Computed values

We ran DFT (PBEsol) on La5In (P4/mmm) and found that its density of states N(E) averaged over approximately E$_{F}$ ± 0.2 eV is 1.404 states/eV per atom, its G$_{VRH}$ is 15.48 GPa, its polycrystalline Young's modulus (Hill) is 39.59 GPa, its C$_{11}$ is 49.98 GPa, its C$_{12}$ is 9.12 GPa and its C$_{13}$ is 28.64 GPa.
When Cu (Fm-3m) (+1% biaxial strain in the (110) plane) is calculated with DFT (r2SCAN), the e-ph coupling constant is 0.130 and the average distance an electron travels between collisions at 300 K is 39.41 nm. In experiments on unstrained Cu (Fm-3m), the electron–phonon coupling constant is 0.13 (tunnelling).
We ran AM05+U on ordered Mg$_{0.25}$Zn$_{0.75}$S$_{0.5}$Se$_{0.5}$ (R3m) and found that its mean atomic volume is 21 Å³ per atom.
When CdSiAs$_{2}$ (P-4m2) is calculated with vdW-DF2, the C$_{13}$ is 32.74 GPa, the C$_{33}$ is 73.58 GPa, the C$_{44}$ is 26.13 GPa, the ν$_{H}$ is 0.321, the aggregate compressional wave velocity V$_{P}$ is 3.914 km/s and the speed of sound (shear waves, polycrystal) is 2.011 km/s.
When FrBaF$_{3}$ (R3c) is calculated with B3LYP+SOC, the mean atomic volume is 27 Å³ per atom.
We ran DFT (r2SCAN) on In$_{4}$N$_{2}$PAs (Pm) and found that its lowest zone-center optical phonon frequency (negative if imaginary) is 43.36 cm-1.
When ordered Cd$_{0.25}$Mg$_{0.75}$Se$_{0.75}$Te$_{0.25}$ (R3m) is calculated with hybrid DFT (HSE06), the enthalpy of formation is -1.2 eV per atom.
We ran DFT (PBEsol) on Ga$_{4}$BP$_{4}$Sb (R3m) (at 6 GPa) (remark: without LO-TO splitting) and found that its ω$_{max}$(Γ) is 564 cm-1.
When CsRbKBi (F-43m) is calculated with hybrid DFT (HSE06), the calculated E$_{g}$ (direct) is 0.905 eV.
We ran rVV10+SOC on MoAuSe$_{4}$ (P2/m) and found that its density of states N(E) averaged over approximately E$_{F}$ ± 0.4 eV is 0.511 states/eV per atom.
When NbRuNiAl (I-4m2) (at 8 GPa) is calculated with DFT (PBEsol), the mean atomic volume is 13 Å³ per atom.
We ran DFT (r2SCAN) on InGa5As6 (P31m) (-1.5% uniaxial strain along [11-20]) and found that its lowest zone-center optical phonon frequency (negative if imaginary) is 55.87 cm-1.